Calculated properties

Hf2Au3 (I4/mmm, No. 139) by r2SCAN+rVV10, from the Fermi surface -> mean plasma frequency 3.38 eV
Mg2TiO3 (2 2 -1) (P-1, No. 2) by r2SCAN -> surface energy 1.2 J/m2
NaCaI3 (Fddd, No. 70) by r2SCAN -> volume 40 Å³/atom
LiCu (Pm-3m) by r2SCAN, from the optical spectrum -> plasma energy of the free electrons 7.94 eV
LaSc3Te6 (C2/m, No. 12), temperature: 900, bands: hse06, carriers: electrons, doping: 19 by AMSET without the carriers' screening of phonons (r2SCAN's bands fitted to HSE06's, with spin-orbit coupling) -> mobility of electrons at 900 K by AMSET 13 cm²/(V s), mobility of electrons at 900 K by AMSET along the second-best axis 15 cm²/(V s), share of polar phonons in the pure crystal's scattering of electrons at 900 K 97 %, rate at which polar phonons scatter electrons in the pure crystal at 900 K 261.6 per ps, mobility with 10¹⁹ electrons per cm³ at 900 K by AMSET 13 cm²/(V s), conductivity with 10¹⁹ electrons per cm³ at 900 K by AMSET 20 S/cm
CsSbO3 (R-3, No. 148) by HSE06 -> calculated band gap 4.3 eV
Li3BaYCd2Sb4 (P3m1, No. 156) by HSE06 -> calculated band gap 0.6 eV
BaZn2O3 (Immm), (112) surface by r2SCAN -> surface energy 0.9 J/m2